- karrooite (magnesium dititanate), indium-on-titanium substitution, sublattice concentration 1/12: r2SCAN net spin magnetization integrated over the cell 1 μB, maximum local spin moment 0.573 μB
- AlNaP2S6 (space group Fdd2), bromine-on-sulfur substitution (site 2 of 3), sublattice concentration 1/24: r2SCAN-L net spin magnetization integrated over the cell 1 μB, maximum local spin moment 0.222 μB
- NaIn2GaI4 (space group P2/m), neutral I-on-Na antisite, 32-atom cell: WC (remark: doubtful) net spin magnetization integrated over the cell 0.484 μB, maximum local spin moment 0.131 μB
- BaCoO2 (space group P3121), neutral Co vacancy, 36-atom cell: vdW-DF2 net spin magnetization integrated over the cell 26 μB, maximum local spin moment 2.538 μB
- Zn3YN3 (space group P6_3/mmc), silicon-on-nitrogen substitution (6-fold site), x_Si = 16.7%: PBEsol (remark: doubtful) net spin magnetization integrated over the cell 0.146 μB, maximum local spin moment 0.033 μB
- Co7Ge2Si2 (space group P-6m2), neutral cobalt vacancy (next to 5 Co, 3 Ge and 3 Si), simulation box of 33 atoms: r2SCAN (remark: doubtful) net spin magnetization integrated over the cell 16.84 μB
- scheelite-type strontium molybdate (space group I4_1/a), gallium-on-molybdenum substitution, sublattice concentration 1/4: PBEsol+SOC net spin magnetization integrated over the cell 2.999 μB, maximum local spin moment 0.556 μB, maximum on-site orbital magnetic moment (absolute value) 0.005 μB
- Ta2ScYO8 (space group P2), neutral interstitial hydrogen, simulation box of 24 atoms: r2SCAN net spin magnetization integrated over the cell 1 μB, maximum local spin moment 0.329 μB
- SrLi2Na2P2 (space group R-3m), nickel-on-lithium substitution, sublattice concentration 1/14: r2SCAN net spin magnetization integrated over the cell 1 μB, maximum local spin moment 0.718 μB
- CuCsS (space group Cmcm), chlorine-on-sulfur substitution, sublattice concentration 1/12: r2SCAN (remark: doubtful: the cell isn't fully relaxed) net spin magnetization integrated over the cell 1 μB, maximum local spin moment 0.122 μB
- MnCaSi2O6 (space group C2/c), gallium-on-silicon substitution, sublattice concentration 1/8: PBEsol (remark: not the ground state) net spin magnetization integrated over the cell 19 μB, maximum local spin moment 4.211 μB
- GaIn2N3 (space group C222_1), neutral gallium vacancy, simulation box of 24 atoms: r2SCAN net spin magnetization integrated over the cell 3 μB, maximum local spin moment 0.680 μB
- kesterite copper zinc germanium sulfide (space group I-4), ruthenium-on-zinc substitution, sublattice concentration 1/4: TASK net spin magnetization integrated over the cell 2 μB, maximum local spin moment 1.459 μB
- SrBi2O4 (space group C2/m), K substituting for Sr, 1 in 4: r2SCAN+D3(BJ) net spin magnetization integrated over the cell 1 μB, maximum local spin moment 0.304 μB
- Hg3Zn5S6Se2 (space group P3m1), neutral Hg vacancy (site 1 of 3), 48-atom cell: r2SCAN (remark: doubtful) net spin magnetization integrated over the cell 0.255 μB, maximum local spin moment 0.026 μB
- silver aluminum sulfide (AgAlS2) (space group P3m1), bismuth-on-silver substitution, sublattice concentration 1/9: LDA (remark: doubtful: the moment doesn't fit the electron count, so bands are partly filled on this k-mesh) net spin magnetization integrated over the cell 1.377 μB, maximum local spin moment 0.298 μB
- CuSc5S8 (space group F-43m), neutral scandium vacancy (6-fold site), simulation box of 28 atoms: LDA (remark: doubtful) net spin magnetization integrated over the cell 0.003 μB, maximum local spin moment 0.001 μB
- TlNaRb2F6 (space group Fm-3m), neutral thallium vacancy, simulation box of 40 atoms: r2SCAN+D3(BJ) (remark: doubtful: the cell's symmetry or starting geometry may have kept it from a lower structure) net spin magnetization integrated over the cell 3 μB, maximum local spin moment 0.462 μB
- eldfellite (FeNaS2O8), neutral antisite iron on the sulfur sublattice, simulation box of 36 atoms: r2SCAN (remark: not the ground state) net spin magnetization integrated over the cell 17 μB, maximum local spin moment 4.060 μB
- iron dititanate (FeTi2O5) (space group P-1), neutral oxygen vacancy (next to 1 Fe and 3 Ti), simulation box of 32 atoms: PBEsol (remark: doubtful: the moment doesn't fit the electron count, so bands are partly filled on this k-mesh) net spin magnetization integrated over the cell 0.641 μB, maximum local spin moment 3.313 μB
- α-Y2NCl3, oxygen-on-chlorine substitution (3-fold site), sublattice concentration 1/12: r2SCAN net spin magnetization integrated over the cell 1 μB, maximum local spin moment 0.763 μB
- tungsten oxytetrachloride (WOCl4) (space group I4), tantalum-on-tungsten substitution, sublattice concentration 1/5: MS0 net spin magnetization integrated over the cell 0.999 μB, maximum local spin moment 0.149 μB
- HgAg2O4 (space group I4_1/a), neutral silver vacancy, simulation box of 28 atoms: r2SCAN net spin magnetization integrated over the cell 3 μB, maximum local spin moment 0.536 μB
- AlSCl (space group P2_1/m), silicon-on-aluminum substitution, sublattice concentration 1/8: LDA net spin magnetization integrated over the cell 0.996 μB, maximum local spin moment 0.210 μB
- chalcopyrite cadmium silicon phosphide, tantalum-on-cadmium substitution, sublattice concentration 1/10: PBEsol net spin magnetization integrated over the cell 1 μB, maximum local spin moment 0.388 μB
- RbScTl2Cl6 (space group R3), Zn substituting for Tl (site 1 of 2), 12.5% Zn: PBEsol net spin magnetization integrated over the cell 0.997 μB, maximum local spin moment 0.238 μB
- In5P2Sb3 (space group Cm), tin-on-indium substitution (site 3 of 5), sublattice concentration 1/15: HSE06 (remark: doubtful) net spin magnetization integrated over the cell 0.000 μB, maximum local spin moment 0.000 μB
- m-lanthanum niobate, iridium-on-niobium substitution, sublattice concentration 1/4: LDA (remark: doubtful: the moment doesn't fit the electron count, so bands are partly filled on this k-mesh) net spin magnetization integrated over the cell 1.368 μB, maximum local spin moment 0.713 μB
- GaHgTeI, germanium-on-gallium substitution in a sheet, sublattice concentration 1/9: r2SCAN (remark: doubtful) net spin magnetization integrated over the cell 0.500 μB, maximum local spin moment 0.060 μB
- Y6ZnGeN8 (space group P-42m), neutral N vacancy (next to 3 Y and 1 Zn), 32-atom cell: HSE06 (remark: doubtful) net spin magnetization integrated over the cell 0.250 μB, maximum local spin moment 0.015 μB
- orthorhombic copper cadmium germanium sulfide, bromine-on-sulfur substitution (site 2 of 3), sublattice concentration 1/16: PBEsol net spin magnetization integrated over the cell 0.926 μB, maximum local spin moment 0.168 μB
- antifluorite dimagnesium carbide, yttrium-on-magnesium substitution, sublattice concentration 1/32: LDA (remark: doubtful: the smearing may have much effect on the result) net spin magnetization integrated over the cell 0.001 μB, maximum local spin moment 0.000 μB